Computed values

## CaVF6 (C2/m, No. 12)
r2SCAN+U results
mean Bader atomic volume of calcium: 12.1 Å^3
mean Bader atomic volume of vanadium: 6.4 Å^3
mean Bader atomic volume of fluorine: 16.5 Å^3

## BaPdBi2 (Cmmm, No. 65)
r2SCAN+rVV10 results
optical absorption per unit volume of a small spherical particle in water between 400 and 700 nm: 20 μm²/μm³
optical absorption per unit volume of a small spherical particle in water between 700 and 1350 nm: 6.1 μm²/μm³

## Cs2KSn2F7 (C2/m, No. 12)
DFT-r2SCAN results
closest Sn–F contact distance: 2.05 angstrom
closest Cs–F contact distance: 2.84 angstrom
closest K–F contact distance: 2.95 angstrom

## SrCa2 (Immm)
DFT-r2SCAN results
EFG tensor eigenvalue Vzz for Sr: -0.76 ×10²¹ V/m²
η of the EFG at Sr: 0.83
abs(CQ) for Sr: 5.59 MHz
highest nuclear quadrupole resonance frequency of strontium: 0.877 MHz
EFG tensor eigenvalue Vzz for Ca: -0.11 ×10²¹ V/m²
η of the EFG at Ca: 0.53

## Ca3BiRu4O14 (R-3m, No. 166)
DFT-r2SCAN results
electron density-of-states effective mass: 1.8 m₀
Nc at 300 K: 6.1e+19 per cm³
gap to the next-higher conduction band in the same spin channel: 0.11 eV
hole effective mass mh*: 0.81 m₀
hole DOS mass mdh: 2.7 m₀
valence-band effective DOS at 300 K: 1.1e+20 per cm³

## EuGaSn (P63/mmc, No. 194), 119Sn Mössbauer effect
DFT-r2SCAN results
Sn Mössbauer isomer shift with respect to CaSnO3 or SnO2: 1.89 mm/s
QS(Sn): 0.72 mm/s
EFG tensor eigenvalue Vzz for Sn: -8.67 ×10²¹ V/m²
η of the EFG at Sn: 0.01

## SrCaAg2 (Amm2)
DFT-r2SCAN results
V/N: 29.2 Å³/atom

## TlScGa2Br6 (R3, No. 146)
r2SCAN+rVV10 results
closest Sc–Br contact distance: 2.63 angstrom
closest Ga–Br contact distance: 3.00 angstrom
closest Tl–Br contact distance: 3.21 angstrom

## Pt6B (C2/c, No. 15)
DFT-r2SCAN results
PDOS(EF) of platinum 5d orbitals per eV per atom of Pt: 1.04
PDOS(EF) of boron 2p orbitals per eV per atom of B: 0.080

## K3Ho3PaS8 (R-3m)
r2SCAN+rVV10 results
me* in the ab plane: 0.84 m₀
electron m* (∥ c): 0.88 m₀

## GdYCu2O2S2 (P4mm, No. 99)
DFT-r2SCAN results
Gd 5d orbital occupancy per atom: 1.3
centroid of the occupied Gd 5d PDOS (E_VBM = 0): -4.22 eV
Gd 4f orbital occupancy per atom: 7.1
centroid of the occupied Gd 4f PDOS (E_VBM = 0): -4.33 eV
Y 4d orbital occupancy per atom: 1.3
centroid of the occupied Y 4d PDOS (E_VBM = 0): -4.24 eV

## PdSi64 (P-43m, No. 215)
DFT-r2SCAN results
bulk modulus: 97 GPa